## LiNbO3 (space group C2/m)
WC results
calculated Eg (direct): 3.615 eV
experiment: LiNbO3 (R3c): smallest direct gap = 4.3 eV (single crystal, 298 K, direct transition)

## NiCdLiF6 (space group P-31c)
PBE+U results
enthalpy of formation: -2.42 eV per atom

## antimony sulphoiodide (space group Pnma), shear strain of +4.5% between the [010] and [100] directions
PBE+D3(BJ) results
harmonic mean of the directional hole effective masses: 0.479 m_e
strain-induced change in total energy: 2.014 meV atom⁻¹
shear stress τ: 0.504 GPa

## Ti4In2CN (space group P-3m1), -1.5% uniaxial strain along [11-20]
GGA-PBEsol results
average transverse strain: 0.330 %

## Pt3PdGeSi3 (space group Pm)
GGA-PBE results
mass density: 11.23 g cm⁻³
average nearest-neighbor distance ⟨dNN⟩: 2.455 Å
lattice parameter a: 5.680 Å
b: 3.639 Å
c lattice constant: 6.069 Å
interaxial angle β in the conventional cell: 90.17 degrees

## ZrMoS4 (space group Cmmm), at a pressure of 3 GPa
PW91 results
density of states within about 0.2 eV of the Fermi energy: 0.748 states/eV per atom

## GeSSe, 2D form, at the lattice parameters of HfSSe
HSE results
calculated band gap Eg: 1.06 eV

## ordered Hf0.25Zr0.75Se2 (space group P-4m2)
DFT-LDA results
enthalpy of formation: -1.10 eV per atom

## Na2InCl3 (space group P-3m1)
PET-OMAD-S (machine-learned potential) results
mean atomic volume: 24.7 A^3/atom

## ordered SnS1.25Se0.75 (space group R3m), under uniaxial strain of -2.25% in the [1-100] direction, other dimensions fixed
r²SCAN results
electron band mass: 0.35 m_e

## ordered GaSe0.5S0.5 (space group P6_3mc), -1% equibiaxial strain in (0001)
HSE06@PBE results
calculated Eg (direct): 2.381 eV

## ordered W0.25Mo0.75Te2 (space group Imm2)
rev-vdW-DF2 results
mean atomic volume: 25.4 A^3/atom

## ordered Mg0.25Cd0.75S0.375Se0.625 (space group Cm)
MACE-MPA-0 (machine-learned potential) results
polycrystalline shear modulus in the Voigt-Reuss-Hill approximation: 14.53 GPa
Young's modulus (Voigt–Reuss–Hill average): 39.21 GPa
isotropic Poisson ratio (VRH): 0.349
speed of sound (longitudinal, polycrystalline): 3.733 km/s
polycrystalline shear wave velocity: 1.796 km/s
θD from the mean sound velocity: 198.1 K

## ZrNbO4 (space group P-4m2), -1.5% biaxial strain in the (001) plane
r²SCAN results
strain-induced change in total energy: 9.737 meV atom⁻¹
average of the two in-plane principal stresses (tension taken as positive): -9.340 GPa

## Ta2Te (space group P-3m1)
r²SCAN results
density of states within about 0.2 eV of the Fermi energy: 0.752 states/eV per atom

## Ni3Co4Fe7 (space group P4/mmm), [001] axis strained uniaxially by -2.25%
GGA-PBE results
calculated band gap Eg: 0.00 eV